DFT results

ordered Hf0.5Ti0.5N (Cm, No. 8) / TPSS (remark: doubtful: it includes the strain energy of another functional's geometry) / E − E(C2/m ordering) -2.100 meV atom⁻¹
lead scandium tantalum sulfide (Pb2ScTaS6) (Pmma, No. 51) / LDA (remark: doubtful: it includes the strain energy of another functional's geometry) / E − E(C2/m ordering) 12.15 meV atom⁻¹
MoSeTe (Imm2, No. 44), ordered Imm2 structure with 55% unlike-atom pairs / BLYP (remark: doubtful: it includes the strain energy of another functional's geometry) / E − E(C2/m ordering) -0.235 meV atom⁻¹
YSc2In2N5 (P-1) / LDA (remark: doubtful: it includes the strain energy of another functional's geometry) / E − E(C2/m ordering) 10.99 meV atom⁻¹
Pb3Se2Te (C2/c, No. 15) / rev-vdW-DF2 (remark: doubtful: it includes the strain energy of another functional's geometry) / E − E(C2/m ordering) 3.889 meV atom⁻¹
tantalum niobium tungsten oxide (Ta2NbWO8) (C2/m, No. 12), atomic ordering with Immm symmetry / PET-OMAD-S (machine-learned potential) / E − E(C2/m ordering) -2.771 meV atom⁻¹
lithium niobium selenide (LiNbSe3) (C2, No. 5) / PET-MAD-S 1.6 (machine-learned potential) / E − E(C2/m ordering) 63.30 meV atom⁻¹
silver indium aluminum oxide (Ag2InAlO4) (P1, No. 1) / LDA / E − E(C2/m ordering) -7.135 meV atom⁻¹
ordered PbSe0.5Te0.5 (Cm, No. 8) / GFN1-xTB (tight binding) / E − E(C2/m ordering) -1.263 meV atom⁻¹
ordered Cd0.75Zn0.25O (C2/m, No. 12) / PBE / E − E(C2/m ordering) 0.000 meV atom⁻¹
Pb4S3Te (Cc), P1 order with 42% unlike pairs / rSCAN (remark: doubtful: it includes the strain energy of another functional's geometry) / E − E(C2/m ordering) -0.555 meV atom⁻¹
Y2Sc2InN5 (Cm) / PBEsol / E − E(C2/m ordering) -2.494 meV atom⁻¹
ordered Mg0.5Zn0.5O (R-3m, No. 166) / LDA (remark: doubtful: it includes the strain energy of another functional's geometry) / E − E(C2/m ordering) 8.272 meV atom⁻¹
Ti2CN (Cm, No. 8) / PBE (remark: doubtful: it includes the strain energy of another functional's geometry) / E − E(C2/m ordering) 4.190 meV atom⁻¹
WMo3N4 (P2/m) / MACE-MPA-0 (machine-learned potential) / E − E(C2/m ordering) -1.800 meV atom⁻¹
Hf2CN (Cm, No. 8) / SevenNet-l3i5 (machine-learned potential) / E − E(C2/m ordering) -7.701 meV atom⁻¹